{"compound": "manganese metagermanate", "space_group": "R32, No. 155", "method": "r2SCAN+rVV10", "remark": "not the ground state", "net magnetic moment μ [μB/atom]": 1.0}